Computed values

formula	symmetry	system	theory	remark	result
O_i defect in amorphous Ga-Zn oxide, cation ratio Ga:Zn = 5:1	-	at a site where it rests at charge 0 as a peroxide ion, with O bonded to Ga at 1.92 Å, Ga at 2.02 Å, and O bonded to Zn at 1.99 Å, Ga at 2.05 Å, Fermi level at the conduction band minimum, against ½O2	DFT-r2SCAN	a learned potential made the glass; not checked against measurements, and a related check on crystals missed; a single hole may be bound too weakly; one site in one model	formation energy (charge -1) -0.35 eV
4H-silicon carbide	-	(Cl(C) + Ti(Si)) complex, 4H polytype, charge -1, spin 1, on the quasi-cubic site of C and the quasi-cubic site of Si, about Cs symmetry, nucleus: Ti with 4 C at 2.05 to 2.47 Å and 1 Cl at 2.37 Å, part of the defect and with the most spin	PBEsol on HSE06 geometries	transition-metal guests' couplings missed their lab check; the orbital term is left out, and may be large	axial ⁴⁷Ti hyperfine coupling b (A∥ = a + 2b) -3.72 MHz
bixbyite indium oxide	-	F(i)	r2SCAN with HSE06 band edges	a lower state may be missing; the guest may have taken a host atom's site; a further charge may be stable	highest stable charge 1 e
bare wurtzite ZnO(10-10)	-	reaction SiH2Cl2 → SiH2Cl* + Cl* (dissociative adsorption), 1.34 nm² cell	r2SCAN+rVV10	this method missed its lab check on barriers; no saddle was found; the barrier from the intact adsorbed state is unknown; the path is probably at a poor site	activation barrier (from the start of the path) 0.00 eV
a-SiO2 (normal density, bond-switching model)	-	one Xe atom, at one cell's bottleneck, in a ring of 10 Si and 10 O atoms, centred 2.56 Å from the nearest atom of the undisturbed glass, closest contact Xe to O 2.92 Å	PBE0-D3(BJ) on r2SCAN+rVV10 geometries	not checked against measurements; the glass is a bond-switching model	barrier to permeation (highest point of the easiest path through the glass, relative to the free gas) 1.24 eV; barrier to diffusion (highest point of the easiest path through the glass, relative to the lowest site) 1.54 eV
amorphous InGaZnO_x (In/Ga/Zn molar ratio 5/1/6)	-	O atom (neighbours Zn at 1.90 Å (which has 3 O), Zn at 1.97 Å (4 O), Zn at 2.04 Å (5 O), In at 2.48 Å (5 O); 2.96 Å from the defect) at interstitial H (charge -1; as H on metal; nearest metals Zn at 1.7 Å, In at 1.9 Å, Zn at 2.2 Å, Zn at 3.3 Å and Zn at 3.3 Å)	HSE06 on r2SCAN geometries	such values missed their lab check; a learned potential made the glass; usually not the lowest form at this charge	quadrupole coupling C_Q of ¹⁷O -1.81 MHz; field-gradient asymmetry η 0.77
O vacancy near the interface of monoclinic-phase ZrO2(001) on an amorphous SiO2 layer	-	4.6 Å into the amorphous SiO2 from interface 2, at a site bonded to 2 Si	DFT-HSE06	one site in one model	net spin moment (charge state +1) 1 μB; shortest distance across the vacancy, Si-Si (charge state +1) 3.97 Å; largest Hirshfeld spin of one atom, on Si (charge state +1) 0.69 μB
a-ZrF4	-	reaction Zr* + 4 F* + CO(g) → Zr vacancy + ZrF4(CO)(g) at a top Zr atom (originally bonded to 6 F), 1.39 nm² cell	ωB97M-V//r2SCAN+rVV10	not checked against measurements; one site of one small amorphous model	overall reaction energy per atom removed 2.68 eV
gaseous F2	-	name: fluorine	binary-encounter-Bethe (BEB) theory on G0W0 levels//ωB97X-D3(BJ)	not checked against measurements	electron-impact ionization rate coefficient (Maxwellian electrons, kT = 2 eV) 3.4e-18 m³/s; electron-impact ionization rate coefficient (Maxwellian electrons, kT = 3 eV) 7.1e-17 m³/s; electron-impact ionization rate coefficient (Maxwellian electrons, kT = 5 eV) 9.7e-16 m³/s; electron-impact ionization rate coefficient (Maxwellian electrons, kT = 10 eV) 9e-15 m³/s
the reaction Mo(CH2CHCHCH2)3* → Mo(CH2CHCHCH2)2(CH2CHCHCH)* + H* on Mo(110) precovered with 11.4 O per nm²	-	1.75 nm² cell	harmonic transition-state theory on optB88-vdW//rev-vdW-DF2	the same calculation in rev-vdW-DF2 missed its lab check on clean surfaces' barriers; the layer has a lower arrangement that the search missed; a lower path may have been missed; any barrier to entering the layer is left out; may be too fast, as any rise to the separated fragments isn't counted	log10 of the reaction probability per collision from the gas (300 °C, if the layer doesn't block it) 0.0
loss of one H atom from adsorbed H2O to the Ru(0001) surface, leaving OH* and H*, at a CH2CHCHCH2 precoverage of 2.0 per nm²	-	1.02 nm² cell	r2SCAN+rVV10//rev-vdW-DF2	the same calculation in rev-vdW-DF2 missed its lab check on clean surfaces' barriers; any barrier to entering the layer is left out	energy of the transition state relative to the gas-phase reactant 0.09 eV
ceria (CeO2)	-	Er(Ce)	DD-RSH-CAM	this method missed its lab check	highest stable charge 3 e; lowest stable charge -1 e
amorphous HfAl2O5	-	one N2 molecule, at one cell's bottleneck, in a ring of 3 Al, 2 Hf and 5 O atoms, centred 1.62 Å from the nearest atom of the undisturbed glass, closest contact N to O 2.20 Å, at the transition state	r2SCAN+rVV10	a learned potential made the glass; bonds of the glass change; for the intact gas, which may also react with the glass	harmonic wavenumber of the guest with the glass held still (highest mode) 2240 cm-1; harmonic wavenumber of the guest with the glass held still (2nd highest mode) 430 cm-1; harmonic wavenumber of the guest with the glass held still (3rd highest mode) 380 cm-1; harmonic wavenumber of the guest with the glass held still (4th highest mode) 320 cm-1; harmonic wavenumber of the guest with the glass held still (5th highest mode) 290 cm-1
iridium	Fm-3m, No. 225	W_Ir at the 60° 1/2⟨110⟩ dislocation, Burgers vector 1/2⟨110⟩, line along ⟨110⟩, glide plane (111), one defect per 8.1 Å of line	DFT-PBEsol	-	distance of its best site from the core's centre 2.1 Å
Ca adatom on freestanding 1H-MoS2 (monolayer) with one Mo atom substituted by Re	-	-	r2SCAN+rVV10	this method missed its lab check	binding energy (at its deepest site, against the free atom, positive if bound) 2.09 eV; energy relative to the free atom (at the transition state for passing through) 3.68 eV; energy relative to bulk Ca (at its deepest site) 0.15 eV; energy relative to bulk Ca (at the transition state for passing through) 5.91 eV; energy relative to an adatom on the pristine sheet (at its deepest site) -0.33 eV; energy relative to an adatom on the pristine sheet (at the transition state for passing through) 5.44 eV
a-InGaO (In:Ga = 1:1)	-	O atom (bonded to 2 In and 1 Ga at 1.85 to 2.13 Å) (the higher in coupling of 2 such), defect-free, quenched sample 8	LAK on r2SCAN geometries	such values missed their lab check; a learned potential made the glass	quadrupole coupling C_Q of ¹⁷O 4.68 MHz
dangling bond on twofold Hf-coordinated O with H added near the interface between amorphous HfO2 and a WS2 monolayer	-	1.4 Å into the amorphous HfO2 from interface 2	HISS	one site in one model; a lower structure may be missing; not checked against measurements	passivation reaction energy (negative if exothermic) exchanging atoms with H2 molecules (Fermi level at mid-gap of monolayer WS2) -2.13 eV
nickel	Fm-3m, No. 225	close-packed A-step edge (square microfacet) on the (111) face, unreconstructed, one layer high, from the vicinal (223) surface with terraces 9.9 Å wide	DFT-PBEsol	-	lowering of the step energy by relaxation (per period) 51 meV; number of missing neighbours per period (within 2.94 Å, beyond the terraces') 2; step period 2.45 Å; step height 2.00 Å
pristine β-Ga2O3(010)	-	C atom (in C4H12NSi; bonded to 3 H and N; 2.3 Å above the adsorbate-free surface's top heavy atom) of reacted SiMe2(NMe2)2 (split into C4H12NSi (on Ga and O) and C2H6N (on Ga)), coverage 0.73 per nm²	HSE06 ΔSCF on r2SCAN+rVV10 geometries	not checked against measurements; the surface is metastable, as it has a lower form; other products may be lower	core-level C 1s binding-energy shift (relative to C bonded to 3 H and N in gaseous SiMe2(NMe2)2) 0.31 eV
In at the Rh(111)/TiN(111) coincidence interface with Ti-terminated TiN	-	one solute atom per 1.00 nm², matched at 16:13 surface cells, rotated by 13.9°, TiN strained by -0.4% and -0.4%	RPBE	the same calculation in r2SCAN missed its lab check; an idealized interface, with no sites tried inside the TiN; the conductor would break within itself first	Rice-Wang change in the work of separation per solute atom (negative if embrittling) (solute on the Rh fracture surface) -1.08 eV
near-interface O vacancy with added NH, for a-HfO2 on a-In2O3	-	5.4 Å into the amorphous HfO2 from interface 1	DFT-HSE06	one site in one model; the passivant doesn't stay bonded at the defect; its depth differs with its charge	net spin moment (charge state +5) 1 μB; largest Hirshfeld spin of one atom, on N (charge state +5) 0.46 μB
a-GaZnO (Ga:Zn = 1:5)	-	Zn atom (neighbours O at 1.89, 1.94 and 2.07 Å; H at 1.66 Å; nearest metal Zn at 2.73 Å; 1.66 Å from the defect) at an O vacancy holding one H (charge +1; as H on metal; the missing O was bonded to 4 Zn; nearest metals Zn at 1.9 Å, Zn at 2.0 Å, Zn at 2.0 Å, Zn at 2.4 Å and Zn at 3.1 Å)	DFT-r2SCAN	such values missed their lab check; a learned potential made the glass	quadrupole coupling C_Q of ⁶⁷Zn 21.5 MHz; field-gradient asymmetry η 0.87
bare Rh(111) surface	-	etch step CCl4(g) → CCl3 (on 2 Rh) + Cl (on 3 Rh), where the CCl3 is held only through its Cl, with no bond from its C to the surface (CCl4 breaking its C-Cl bond), 0.99 nm² cell	r2SCAN+rVV10	not checked against measurements; r2SCAN+rVV10's magnetism here may be an artefact	activation barrier (from the adsorbed state) 0.07 eV; transition-state energy (relative to the separated reactants) -1.21 eV; overall barrier (largest rise from any state to a later one) 0.07 eV
monoclinic HfO2(-111) fluorinated to 18.3 F atoms/nm²	-	F atom (bonded to H, and to Hf of the surface; donating an H bond to F) of intact adsorbed HF, coverage 0.76 per nm²	PBEsol ΔSCF on r2SCAN+rVV10 geometries	not checked against measurements; the surface is metastable, as it has a lower form; a bond of the surface opens	core-level F 1s binding-energy shift (relative to F bonded to H in gaseous HF) -0.80 eV
GaEt3 adsorbed on Si(110), with one H on each top Si atom	-	coverage 0.80 per nm², intact	rev-vdW-DF2//r2SCAN+rVV10	not checked against measurements	adsorption energy (negative if bound) -0.57 eV
β-Si3N4(0001) with surface densities of 6.0 nm⁻² for NH2 and 6.0 nm⁻² for NH	-	band of the C-C stretch of CH bonded to two C (mixed with the bend of CH bonded to two C; the 2nd highest in wavenumber of 3 such; one mode per cell) at the reacting site after the step N-H* + SiPh(OMe)3 → N-SiPh(OMe)2* + MeOH, 1.5 nm² cell	rev-vdW-DF2	such values missed their lab check in r2SCAN+rVV10; the product may have lower forms	harmonic wavenumber 1292 cm-1
monoclinic (P21/c) ZrO2 with Ga on 12.5% of the cation sites and compensating vacancies on 3.12% of the O sites	-	clamped to the polar phase's (111) plane at +2% biaxial strain, in its own lowest orientation, one quasi-random Zr28Ga4O62 cell	HSE06 on r2SCAN+rVV10 geometries	not checked against measurements; the polar phase is strongly distorted	highest filled level relative to the polar Pca21 film's (aligned at the anions) -0.05 eV; lowest empty level relative to the polar Pca21 film's (aligned at the anions) 0.07 eV
m-zirconia	-	(N(O) + Y(Zr)) complex, charge +4, at a 3-fold site of O, C1 symmetry, local vibrational mode: the 2nd highest of 3, mainly a stretch of O-N	RPBE at r2SCAN's lattice	its lab check passed, but had no case like this; the structure may be metastable in r2SCAN	harmonic wavenumber 1174 cm-1
amorphous In-Zn oxide (In:Zn = 1:5)	-	O atom (neighbours Zn at 1.92 Å (which has 4 O), Zn at 1.93 Å (4 O), Zn at 1.98 Å (4 O), Zn at 2.11 Å (5 O)), defect-free, quenched sample 6, 1 eV broadening, energy scale calibrated to ZnO's measured peak	r2SCAN with a full core hole	such values missed their lab check; a learned potential made the glass	onset of the O K-edge absorption (where the cross-section reaches 0.25 Mb) 531.79 eV; centroid of the O K-edge absorption (over 528 to 548 eV) 538.63 eV; peak energy of the O K-edge absorption (1st of 4 peaks) 534.5 eV; peak energy of the O K-edge absorption (2nd of 4 peaks) 537.5 eV; peak energy of the O K-edge absorption (3rd of 4 peaks) 540.3 eV; peak energy of the O K-edge absorption (4th of 4 peaks) 546.0 eV
F-covered GaN(0001) having three F atoms for each four uppermost Ga, at an adsorbed HF coverage of 7.6 nm⁻²	-	removal of one surface atom as NH3(g), 1.05 nm² cell	rev-vdW-DF2//r2SCAN+rVV10	not checked against measurements; a rebuilt layer, which a real surface needn't reach; an upper bound; the polar slab has an unscreened field	removal energy (at the easiest site found, with any ligands taken from the surface) 1.90 eV
bare Pt(111)	-	C atom (bonded to O and Mo, and to Pt of the surface; one of 3 alike) of intact adsorbed Mo(CO)6, coverage 0.94 per nm²	PBEsol ΔSCF on r2SCAN+rVV10 geometries	its lab check passed, but had no case like this; at best metastable, as a reacted form is lower	core-level C 1s binding energy (from the Fermi level, calibrated to one measured line) 286.04 eV
V_N defect in the interface region of SiO2 on GaN(1-100)	-	0.5 Å into the GaN from interface 1, at a site bonded to 3 Ga + 1 Si	DFT-HSE06	one site in one model; includes a wider rearrangement of the stack; the carrier is trapped on other atoms nearby; this method missed its lab check	transition level above valence band of GaN (+1/0) 2.92 eV; transition level below conduction band of GaN (+1/0) 0.29 eV; transition level above valence band of amorphous SiO2 (+1/0) 3.82 eV; transition level below conduction band of amorphous SiO2 (+1/0) 3.66 eV; transition level above valence band of GaN (0/-1) 2.98 eV; transition level below conduction band of GaN (0/-1) 0.23 eV